We ran transition-state theory on rev-vdW-DF2 on r²SCAN+rVV10 geometries on a defect-free freestanding 1H-WS2 monolayer with one Si atom on it (remark: not checked against measurements; bonds of the sheet break open; the atom probably desorbs more easily than it passes; assumes that the spin changes freely; rough, by a factor of ten or more; no tunnelling) and found that its decadic logarithm of the rate coefficient in s⁻¹ for surmounting the through-sheet barrier from the landing site at 25 °C is -44.9 and its decadic logarithm of the rate coefficient in s⁻¹ for surmounting the through-sheet barrier from the landing site at 400 °C is -13.6. We ran transition-state theory on RPBE-D3(0) on r²SCAN+rVV10 geometries on one He atom on free-standing graphene with a divacancy rebuilt as three pentagons and three heptagons (remark: not checked against measurements; rough, by a factor of ten or more; no tunnelling) and found that its log10 of the through-sheet barrier-crossing rate (s⁻¹ per pore, from the gas phase at 1 bar, 25 °C) is -81.6 and its log10 of the through-sheet barrier-crossing rate (s⁻¹ per pore, from the gas phase at 1 bar, 400 °C) is -32.6. We ran transition-state theory on r²SCAN+rVV10 on a single F atom on a freestanding h-BN monolayer with one N vacancy (relaxed defect asymmetric between its two sides, one designated the upper) (remark: not checked against measurements; only between two bound sites, not for getting free; leaving the opening costs more; rough, by a factor of ten or more; no tunnelling) and found that its log10 k in s⁻¹ for penetration from the landing site, arrival from above, 25 °C is -44.6, its log10 of the prefactor for crossing the barrier through the sheet in s⁻¹ (from where it lands from above, 25 °C) is 12.7, its log10 k in s⁻¹ for penetration from the landing site, arrival from above, 400 °C is -12.7 and its log10 of the prefactor for crossing the barrier through the sheet in s⁻¹ (from where it lands from above, 400 °C) is 12.7.